DFT results

| crystal | symmetry | functional | remark | formation enthalpy [eV/atom] |
|---|---|---|---|---|
| HfAg5 | P-62m, hexagonal | SOGGA11 | - | 0.0 |
| Zn4CuSi | P4/mmm, tetragonal | GGA-PBEsol | - | 0.1 |
| Cd2Zn3Al | R-3m, rhombohedral | PET-MAD-S 1.6 (machine-learned potential) | - | 0.1 |
| Sr2AlO3H | I4mm, tetragonal | GGA-PBEsol | - | -2.5 |
| Ru4CuAl5 | P-6m2, hexagonal | MACE-MPA-0 (machine-learned potential) | - | -0.4 |
| Hg2Cd4SeTe5 | P3m1, trigonal | PBEsol+SOC | doubtful: it includes the strain energy of another functional's geometry | -0.3 |
| Ta2CAs | R3m | HSE | - | -0.7 |
| Ca2LaBiO6 | R-3, rhombohedral | r²SCAN+rVV10 | - | -2.6 |
| BaWF6 | P312 | PET-MAD-S 1.6 (machine-learned potential) | - | -3.1 |
| Hg2MgSeTe2 | Cm, monoclinic | r²SCAN | - | -0.5 |
| Ba3Bi4O9 | R32, rhombohedral | GGA-PBEsol | - | -1.9 |
| BeOsSi | I4mm | N12 | - | -0.6 |
| W2HfSi2C5 | P3m1, trigonal | PET-MAD-S 1.6 (machine-learned potential) | - | 0.2 |
| FePdCu2 | P4mm, tetragonal | PET-OMat-S (machine-learned potential) | - | 0.0 |
| MgCd2Te3 | Cmc21, orthorhombic | optB86b-vdW | - | -0.5 |
| Cs2KRbO4Cl2 | Cm, monoclinic | GGA-PBEsol | - | -1.3 |
| Zn3SeTe2 | Pmm2, orthorhombic | PET-MAD-S 1.6 (machine-learned potential) | - | -0.7 |
| CaCuGe | P4/nmm, tetragonal | GGA-PBEsol | - | -0.5 |
| Sn6Se5Te | C2/m, monoclinic | r²SCAN | - | -0.4 |
| Nb2InC | R3m | AM05 | - | -0.5 |
| TiV3C2P2 | P3m1, trigonal | optPBE-vdW | - | -0.8 |
| PbSn3Se2S2 | Cmmm, orthorhombic | SOGGA11 | - | -0.4 |
| Mg3HfTi2N6 | C2/m | optPBE-vdW | - | -1.5 |
| ZrZnCu | P-6m2, hexagonal | RPA@r²SCAN | - | -0.2 |